Computed values

Task: estimate the transition-state theory on r2SCAN+rVV10 result for the reaction N-H* + SiH3Cl → N-SiH3* + HCl on amorphous Si3N4 surface with 4.3 NH2 nm⁻² and 4.3 NH nm⁻² (1.16 nm² cell, gas at 10 Pa) (remark: this method missed its lab check on sticking probabilities; its edge-sharing tetrahedra may be unusually reactive; one patch of a glass that a learned potential made; the adsorbed by-product has given its proton to another atom; the slab has a lower form).
Answer: log₁₀ of the net reaction rate per surface site (s⁻¹) at 150 °C, side reactions ignored 1.0, log₁₀ of the net reaction rate per surface site (s⁻¹) at 250 °C, side reactions ignored 0.9, log₁₀ of the net reaction rate per surface site (s⁻¹) at 350 °C, side reactions ignored 0.8 and log₁₀ of the net reaction rate per surface site (s⁻¹) at 450 °C, side reactions ignored 0.7